Simulation summary

intermetallic HfPtPdZn (I4̄m2, #119) by DFT-r2SCAN => density 14.28 g/cm³, mean distance to the nearest neighbour 2.792 Å, lattice constant a 4.074 Å, lattice constant c 7.640 Å, mean distance from the Hf site to its 12 nearest neighbours 2.822 Å
Al2HF5 (C2) by PET-OMAD-S (machine-learned potential) => transverse speed of sound in a polycrystal 4.379 km/s, elastic Debye temperature 640.2 K
La3NOS2 (C2/m) by DFT-r2SCAN => volume 23.1 Å³/atom
intermetallic TaNi₂Cu (P4/mmm, #123) by DFT-r2SCAN => resistivity times mean free path, ρλ (in the basal plane) 8.446 10⁻¹⁶ Ω m², resistivity times mean free path, ρλ (along c) 10.51 10⁻¹⁶ Ω m²
GaZn₂Ge (gallium zinc germanide) (R3m, #160), cell parameters taken from GaAl₂Ge by TM => calculated band gap 0.00 eV
PdSn2 (Pnnm) by HISS+SOC => calculated band gap 0.00 eV; vs lab value: PdSn2 (phase not stated): band gap = 0 eV (a metal, no gap)
Ag₃AlGa₂O₆ (silver aluminum gallium oxide) (C2/m, #12), uniaxially strained by +2% along [001] by DFT-r2SCAN => lattice constant a 5.103 Å, lattice constant b 8.839 Å, lattice constant c 6.541 Å, density 6.938 g/cm³, mean distance to the nearest neighbour 1.985 Å, shortest distance from O to its first shell of neighbours 1.922 Å
PtN₂O₂ (R3̄m, #166) by BEEF-vdW => bulk modulus 36 GPa
intermetallic MgZr₃ (Cmcm, #63) by DFT-HSE06 => volume 23.0 Å³/atom
Sc₂SiGeSe₆ (R3, #146), -3% equibiaxial strain in (0001) by r²SCAN+D3(BJ) => calculated band gap 1.15 eV
CsPbCO₃F (P6̄m2, #187), +1.5% equibiaxial strain in (0001) by DFT-PBEsol => lowest optical phonon at the zone centre (negative if imaginary) 24.27 cm⁻¹
SrO (strontium oxide) (P6₃/mmc, #194), initial symmetry P63/mmc by DFT-PBEsol => bulk modulus 76 GPa; vs lab value: SrO (phase not stated): bulk modulus = 87.7 GPa (80 K, from single-crystal elastic constants)